Calculated properties

Crystal & Symmetry & Theory & Result \\
\hline
meridianiite-type MgCrO$_4$·11H$_2$O & - & r²SCAN+rVV10 & mean atoms-in-molecules (AIM) basin volume for Mg 4.6 Å3; mean atoms-in-molecules (AIM) basin volume for Cr 7.4 Å3; mean atoms-in-molecules (AIM) basin volume for O 19.1 Å3; mean atoms-in-molecules (AIM) basin volume for H 1.8 Å3 \\
CuMo6Te6 & C2 & r²SCAN+rVV10 & mean atoms-in-molecules (AIM) basin volume for Cu 14.8 Å3; mean atoms-in-molecules (AIM) basin volume for Mo 15.2 Å3; mean atoms-in-molecules (AIM) basin volume for Te 35.7 Å3 \\
orthorhombic In$_4$Te$_3$ & Pnnm & r²SCAN+rVV10 & mean atoms-in-molecules (AIM) basin volume for In 26.1 Å3; mean atoms-in-molecules (AIM) basin volume for Te 40.1 Å3 \\
A15 W3Si & Pm-3n & DFT-r2SCAN & mean atoms-in-molecules (AIM) basin volume for W 15.2 Å3; mean atoms-in-molecules (AIM) basin volume for Si 13.8 Å3 \\
orthorhombic Fe$_4$Rh$_3$Ir & Pmmm & DFT-r2SCAN & mean atoms-in-molecules (AIM) basin volume for Fe 10.1 Å3; mean atoms-in-molecules (AIM) basin volume for Rh 16.3 Å3; mean atoms-in-molecules (AIM) basin volume for Ir 18.4 Å3 \\
tetragonal BaNiCuP$_2$ & I-4m2 & DFT-r2SCAN & mean atoms-in-molecules (AIM) basin volume for Ba 25.2 Å3; mean atoms-in-molecules (AIM) basin volume for Ni 12.8 Å3; mean atoms-in-molecules (AIM) basin volume for Cu 12.3 Å3; mean atoms-in-molecules (AIM) basin volume for P 21.9 Å3 \\
cubic Tl$_2$ThTeO$_6$ & Fm-3m & DFT-r2SCAN & mean atoms-in-molecules (AIM) basin volume for Tl 24.0 Å3; mean atoms-in-molecules (AIM) basin volume for Th 17.4 Å3; mean atoms-in-molecules (AIM) basin volume for Te 8.5 Å3; mean atoms-in-molecules (AIM) basin volume for O 13.3 Å3 \\
monoclinic Ag$_4$Br$_2$Cl$_2$F & C2/m & r²SCAN+rVV10 & mean atoms-in-molecules (AIM) basin volume for Ag 18.0 Å3; mean atoms-in-molecules (AIM) basin volume for Br 28.4 Å3; mean atoms-in-molecules (AIM) basin volume for Cl 26.3 Å3; mean atoms-in-molecules (AIM) basin volume for F 12.4 Å3 \\
tetragonal Ni$_6$AgAl & P4/mmm & DFT-r2SCAN & mean atoms-in-molecules (AIM) basin volume for Ni 12.2 Å3; mean atoms-in-molecules (AIM) basin volume for Ag 14.4 Å3; mean atoms-in-molecules (AIM) basin volume for Al 5.0 Å3 \\
orthorhombic AgAu$_5$In$_2$ & Pbam & DFT-r2SCAN & mean atoms-in-molecules (AIM) basin volume for Ag 16.3 Å3; mean atoms-in-molecules (AIM) basin volume for Au 19.9 Å3; mean atoms-in-molecules (AIM) basin volume for In 15.8 Å3 \\
tetragonal Tl$_4$RhSbCl$_{12}$ & P4/mmm & r²SCAN+rVV10 & mean atoms-in-molecules (AIM) basin volume for Tl 29.4 Å3; mean atoms-in-molecules (AIM) basin volume for Rh 12.9 Å3; mean atoms-in-molecules (AIM) basin volume for Sb 12.1 Å3; mean atoms-in-molecules (AIM) basin volume for Cl 26.9 Å3 \\
monoclinic SrLa$_2$Co$_3$O$_9$ & C2/c & r²SCAN+U & mean atoms-in-molecules (AIM) basin volume for Sr 15.4 Å3; mean atoms-in-molecules (AIM) basin volume for La 17.2 Å3; mean atoms-in-molecules (AIM) basin volume for Co 7.1 Å3; mean atoms-in-molecules (AIM) basin volume for O 11.6 Å3 \\
orthorhombic NaSr$_3$Sb$_2$H & Immm & r²SCAN+rVV10 & mean atoms-in-molecules (AIM) basin volume for Na 9.9 Å3; mean atoms-in-molecules (AIM) basin volume for Sr 21.6 Å3; mean atoms-in-molecules (AIM) basin volume for Sb 57.7 Å3; mean atoms-in-molecules (AIM) basin volume for H 14.6 Å3 \\
orthorhombic La$_2$ScNiIr$_2$Sn$_3$ & Amm2 & DFT-r2SCAN & mean atoms-in-molecules (AIM) basin volume for La 20.9 Å3; mean atoms-in-molecules (AIM) basin volume for Sc 11.4 Å3; mean atoms-in-molecules (AIM) basin volume for Ni 16.6 Å3; mean atoms-in-molecules (AIM) basin volume for Ir 27.4 Å3; mean atoms-in-molecules (AIM) basin volume for Sn 23.0 Å3 \\
trigonal RbPbAsCl$_6$ & P312 & r²SCAN+rVV10 & mean atoms-in-molecules (AIM) basin volume for Rb 28.9 Å3; mean atoms-in-molecules (AIM) basin volume for Pb 24.7 Å3; mean atoms-in-molecules (AIM) basin volume for As 14.1 Å3; mean atoms-in-molecules (AIM) basin volume for Cl 34.6 Å3 \\
hexagonal Re$_3$Pd & P6$_3$/mmc & DFT-r2SCAN & mean atoms-in-molecules (AIM) basin volume for Re 14.5 Å3; mean atoms-in-molecules (AIM) basin volume for Pd 14.6 Å3 \\
orthorhombic AgAu$_4$Zn$_8$ & Pmm2 & DFT-r2SCAN & mean atoms-in-molecules (AIM) basin volume for Ag 18.1 Å3; mean atoms-in-molecules (AIM) basin volume for Au 20.7 Å3; mean atoms-in-molecules (AIM) basin volume for Zn 13.1 Å3 \\
monoclinic CrRuRh$_4$ & C2/m & DFT-r2SCAN & mean atoms-in-molecules (AIM) basin volume for Cr 9.6 Å3; mean atoms-in-molecules (AIM) basin volume for Ru 14.1 Å3; mean atoms-in-molecules (AIM) basin volume for Rh 14.5 Å3 \\
monoclinic BaBi$_2$Sb & C2/m & r²SCAN+rVV10 & mean atoms-in-molecules (AIM) basin volume for Ba 29.0 Å3; mean atoms-in-molecules (AIM) basin volume for Bi 37.1 Å3; mean atoms-in-molecules (AIM) basin volume for Sb 36.6 Å3 \\
LaNiAg & Cmcm & DFT-r2SCAN & mean atoms-in-molecules (AIM) basin volume for La 21.9 Å3; mean atoms-in-molecules (AIM) basin volume for Ni 17.9 Å3; mean atoms-in-molecules (AIM) basin volume for Ag 24.0 Å3 \\
monoclinic Ba$_2$Sr$_8$Ir & C2/m & DFT-r2SCAN & mean atoms-in-molecules (AIM) basin volume for Ba 47.0 Å3; mean atoms-in-molecules (AIM) basin volume for Sr 56.4 Å3; mean atoms-in-molecules (AIM) basin volume for Ir 57.7 Å3 \\
monoclinic La$_2$IrO$_6$ & P2$_1$/c & DFT-r2SCAN & mean atoms-in-molecules (AIM) basin volume for La 18.2 Å3; mean atoms-in-molecules (AIM) basin volume for Ir 10.3 Å3; mean atoms-in-molecules (AIM) basin volume for O 14.2 Å3 \\
tetragonal ZnIn$_2$Te$_4$ & I-4 & r²SCAN+rVV10 & mean atoms-in-molecules (AIM) basin volume for Zn 17.2 Å3; mean atoms-in-molecules (AIM) basin volume for In 24.4 Å3; mean atoms-in-molecules (AIM) basin volume for Te 42.0 Å3 \\
NaTi2O2(AsO4) & C2/c & DFT-r2SCAN & mean atoms-in-molecules (AIM) basin volume for Na 8.2 Å3; mean atoms-in-molecules (AIM) basin volume for Ti 8.4 Å3; mean atoms-in-molecules (AIM) basin volume for As 15.1 Å3; mean atoms-in-molecules (AIM) basin volume for O 16.6 Å3 \\
orthorhombic Mg$_2$Ag$_7$Sn$_2$Bi & Cmmm & DFT-r2SCAN & mean atoms-in-molecules (AIM) basin volume for Mg 6.7 Å3; mean atoms-in-molecules (AIM) basin volume for Ag 21.9 Å3; mean atoms-in-molecules (AIM) basin volume for Sn 28.0 Å3; mean atoms-in-molecules (AIM) basin volume for Bi 24.6 Å3 \\
monoclinic LaGeS$_3$ & P2$_1$/c & DFT-r2SCAN & mean atoms-in-molecules (AIM) basin volume for La 21.4 Å3; mean atoms-in-molecules (AIM) basin volume for Ge 13.7 Å3; mean atoms-in-molecules (AIM) basin volume for S 28.5 Å3 \\
monoclinic Fr$_2$LiF$_3$ & C2/m & DFT-r2SCAN & mean atoms-in-molecules (AIM) basin volume for Fr 38.1 Å3; mean atoms-in-molecules (AIM) basin volume for Li 3.0 Å3; mean atoms-in-molecules (AIM) basin volume for F 17.7 Å3 \\
Nb10Ga3Sn3 & Fmm2 & DFT-r2SCAN & mean atoms-in-molecules (AIM) basin volume for Nb 16.9 Å3; mean atoms-in-molecules (AIM) basin volume for Ga 17.0 Å3; mean atoms-in-molecules (AIM) basin volume for Sn 22.7 Å3 \\
tetragonal Sr$_2$NiAuN & P4/mmm & DFT-r2SCAN & mean atoms-in-molecules (AIM) basin volume for Sr 18.3 Å3; mean atoms-in-molecules (AIM) basin volume for Ni 18.7 Å3; mean atoms-in-molecules (AIM) basin volume for Au 34.0 Å3; mean atoms-in-molecules (AIM) basin volume for N 14.4 Å3 \\
orthorhombic Ca$_3$CuAl$_4$ & Pmmn & DFT-r2SCAN & mean atoms-in-molecules (AIM) basin volume for Ca 16.1 Å3; mean atoms-in-molecules (AIM) basin volume for Cu 28.1 Å3; mean atoms-in-molecules (AIM) basin volume for Al 29.3 Å3 \\
Na2B2Se7 & C2/c & DFT-r2SCAN & mean atoms-in-molecules (AIM) basin volume for Na 11.3 Å3; mean atoms-in-molecules (AIM) basin volume for B 6.4 Å3; mean atoms-in-molecules (AIM) basin volume for Se 32.5 Å3 \\
LiC2O2 & C2/m & DFT-r2SCAN & mean atoms-in-molecules (AIM) basin volume for Li 3.2 Å3; mean atoms-in-molecules (AIM) basin volume for C 7.0 Å3; mean atoms-in-molecules (AIM) basin volume for O 18.8 Å3 \\